Calculated properties

Calculations on a Ga$_{\mathrm{Ge}}$ center in tetragonal ScRu$_2$Ge$_2$ (space group I4/mmm) (Ga doping level: 25%) with GGA-PBEsol yield a density of electronic states g(E) within roughly 0.4 eV on either side of the Fermi level of 0.657 states/eV per atom.
Calculations on a (100)-oriented slab of Ta$_2$WMn (thickness ≈ 9 Å, indexed as {110} in the underlying cubic cell, Fe substituted for the outermost Mn) with GGA-PBEsol yield a density of electronic states g(E) within roughly 0.2 eV on either side of the Fermi level of 0.839 states/eV per atom.
With AM05, we obtain for Pt2CuAl (space group P4/mmm) a density of electronic states g(E) within roughly 0.4 eV on either side of the Fermi level of 0.217 states/eV per atom.
Calculations on orthorhombic Ta$_3$Ir$_5$ (space group Pbam) with SevenNet-0 (machine-learned potential) yield an incompressibility of 292 GPa.
Calculations on a Co$_{\mathrm{Li}}$ center in LiNbO3-type LiTaO$_3$ (1 out of 8) with HSEsol (remark: doubtful) yield a calculated widest band gap in the vicinity of the Fermi level of 1.782 eV. Experiment gives undoped LiTaO3 (R3c) a band gap of 4.8 eV.
Calculations on a Ba$_{\mathrm{K}}$ center in rhombohedral FrKCl$_2$ (space group R$\bar{3}$m) (1 out of 7) with r²SCAN (remark: doubtful: the moment doesn't fit the electron count, so bands are partly filled on this k-mesh) yield a M$_{tot}$ per cell of 0.750 μB and a maximum site-projected spin moment of 0.120 μB.
With r²SCAN, we obtain for a neutral H$_{\mathrm{i}}$ center in tetragonal Cu$_2$HgI$_4$ (space group P$\bar{4}$2m) (28-site supercell) a M$_{tot}$ per cell of 1 μB and a maximum site-projected spin moment of 0.198 μB.
With vdW-DF3-opt1, we obtain for tetragonal NbIr$_2$Cu (1 0 0) (space group I4/mmm) (d$_{slab}$ = 7.9 Å) (remark: doubtful: it includes the strain energy of another functional's geometry) an E$_{surf}$ of 3.02 J/m².
Calculations on a S$_{\mathrm{Sb}}$ center in orthorhombic Na$_4$Ag$_2$PSb (space group Amm2) (1 out of 4) with TM (remark: doubtful: it includes the strain energy of another functional's geometry) yield an energy of substitution of -0.57 eV.
Calculations on cubic MnRh$_2$Ga (space group Fm$\bar{3}$m) with WC yield a density of electronic states g(E) within roughly 0.2 eV on either side of the Fermi level of 0.658 states/eV per atom, an average electron speed at the Fermi level of 2.175 10⁵ m/s, a spin polarization near the Fermi level of 85.10 % and a maximum site-projected spin moment of 3.385 μB.
With GFN1-xTB (tight binding), we obtain for trigonal TiPt$_3$Se$_8$ (space group P$\bar{3}$m1) (remark: doubtful: the average over energy may be far from the value at the Fermi level itself, and can even change the other way) a density of electronic states g(E) within roughly 0.4 eV on either side of the Fermi level of 0.709 states/eV per atom.
With r2SCAN+D3(BJ), we obtain for a Si$_{\mathrm{Bi}}$ center in hexagonal Bi$_2$Ge$_3$O$_9$ (space group P6$_3$/m) (1 out of 4) a calculated widest band gap in the vicinity of the Fermi level of 2.135 eV and a calculated electronic gap between occupied and empty levels of 2.135 eV.
Calculations on rhombohedral LiNaPb$_2$Br$_6$ (space group R3) with HSE yield an enthalpy of formation of -1.32 eV atom⁻¹.
With HSE, we obtain for a Cr$_{\mathrm{Ti}}$ center (site 1 of 2) in rhombohedral Ti$_4$NbC$_3$N$_2$ (space group R$\bar{3}$m) (1 out of 16) a M$_{tot}$ per cell of 2.402 μB and a maximum site-projected spin moment of 2.469 μB.
With r²SCAN, we obtain for an Al$_{\mathrm{Ga}}$ center in chalcopyrite AgGaSe$_2$ (1 out of 10) a lattice parameter a of 6.015 Å, a lattice constant c of 10.99 Å, a mean dopant–neighbour distance over the 4 closest atoms of 2.400 Å and a per-atom volume change ΔV/V$_0$ of -0.107 %.
Calculations on orthorhombic In$_3$Al$_2$PAs$_4$ (space group Imm2) with GGA-PBEsol yield a directionally averaged hole effective mass (harmonic mean) of 0.109 mₑ, a shear modulus (VRH average) of 31.96 GPa, a Young's modulus (Voigt–Reuss–Hill average) of 82.27 GPa, a ν$_{VRH}$ of 0.287 and a Vickers hardness H$_V$ from an empirical formula of 4.827 GPa.